* monoclinic BaPTe₃ in No. 14: HSE ε_∞ 7.76, n 2.79, n_max − n_min 0.109, below-gap reflectance 0.222, high-frequency polarizability α_∞ 28.9 Å³ per formula unit
* rhombohedral CdInSbTe in No. 160, n-type carriers: HSE06 with spin–orbit coupling (S²σ/τ)_max at T = 600 K subject to abs(S) ≥ 100 μV/K 2.3 ×10¹⁰ W/(m K² s), (S²σ/τ)_max at T = 900 K subject to abs(S) ≥ 100 μV/K 4.8 ×10¹⁰ W/(m K² s)
* trigonal Ba₃Te₂S in No. 164: r²SCAN with spin–orbit coupling undoped conductivity σ along lattice vector a divided by scattering time τ at 900 K 0.00024 ×10¹⁸ per Ω m s, undoped electrical conductivity over relaxation time along the c axis at 900 K 0.00018 ×10¹⁸ per Ω m s
* tetragonal Ba₃SiS₅ in No. 140: r²SCAN and r²SCAN+rVV10 highest polar LO phonon frequency 576 cm⁻¹
* tetragonal MgHg₃Se₄ in No. 121: r²SCAN with spin–orbit coupling (remark: The undoped crystal's own electrons and holes change the coefficient by 10 μV/K or more up to 10¹⁹ per cm³ at 600 K and up to 10²⁰ at 900 K, and the second set's often at heavier doping and lower temperature too. Those values, of which some even have their sign reversed, hang on the gap, and on giving electrons and holes the same relaxation time. r2SCAN usually makes a gap too narrow. HSE06 gives these bands a gap of 0.69 eV) intrinsic conductivity per unit relaxation time (σ/τ) at T = 300 K 0.013 ×10¹⁸ per Ω m s, intrinsic conductivity per unit relaxation time (σ/τ) at T = 600 K 0.31 ×10¹⁸ per Ω m s, intrinsic conductivity per unit relaxation time (σ/τ) at T = 900 K 1.1 ×10¹⁸ per Ω m s
* hexagonal RbVCl₃ in No. 194: r²SCAN+U+rVV10 and HSE06 highest polar LO phonon frequency 331 cm⁻¹
* KBS2 in R-3c: r²SCAN closest B–S contact distance 1.77 Å, closest K–S contact distance 3.23 Å
* rhombohedral TiNb₃O₆ in No. 148, holes in the valence band: HSE06 with spin–orbit coupling Seebeck coefficient at 600 K and a carrier concentration of 1e+18 cm⁻³ 730 μV K⁻¹, Seebeck coefficient at 600 K and a carrier concentration of 1e+19 cm⁻³ 532 μV K⁻¹, Seebeck coefficient at 600 K and a carrier concentration of 1e+20 cm⁻³ 334 μV K⁻¹, Seebeck coefficient at 600 K and a carrier concentration of 1e+21 cm⁻³ 138 μV K⁻¹
* tetragonal TmBi₂O₄Br in No. 123, T = 300 K: r²SCAN cubic-to-harmonic force ratio in percent at classical thermal displacements 15, percentage of the inverse lifetime of heat-carrying phonons due to four-phonon collisions 10, Wigner coherence term as a percentage of total κ_L 4
* layered perovskite Rb₂MgF₄, T = 300 K: r²SCAN cutoff frequency for 50% of the phonon heat transport 46 cm⁻¹, cutoff frequency for 90% of the phonon heat transport 286 cm⁻¹
* L10 AgAu in No. 123: PBEsol with spin–orbit coupling phonon energy ħω below which 50% of the resistivity ρ(77 K) arises 10 meV
* ZnAlAsS in R3m: r²SCAN (remark: signs depend on the cell's orientation) piezoelectric stress constant (e15) -0.04 C/m², piezoelectric stress constant (e22) -0.05 C/m², piezoelectric stress constant (e31) -0.14 C/m², piezoelectric stress constant (e33) -0.18 C/m²
* monoclinic Sr₅As₂P₆ in No. 12, holes in the valence band: HSE06 with spin–orbit coupling Seebeck coefficient at 300 K and a carrier concentration of 1e+18 cm⁻³ 538 μV K⁻¹, Seebeck coefficient at 300 K and a carrier concentration of 1e+19 cm⁻³ 342 μV K⁻¹, Seebeck coefficient at 300 K and a carrier concentration of 1e+20 cm⁻³ 162 μV K⁻¹, Seebeck coefficient at 300 K and a carrier concentration of 1e+21 cm⁻³ 67 μV K⁻¹
* trigonal IrGe₄ in No. 152: r²SCAN (remark: without LO-TO splitting) top zone-centre optical mode 255 cm⁻¹
* monoclinic HoMoO₄F in No. 14, T = 600 K: r²SCAN phonon frequency at 50% of cumulative κ_lat (grain size 100 nm) 55 cm⁻¹, phonon frequency at 90% of cumulative κ_lat (grain size 100 nm) 774 cm⁻¹
* rhombohedral TlInS₂ in No. 166: r²SCAN mean polar LO phonon energy 25 meV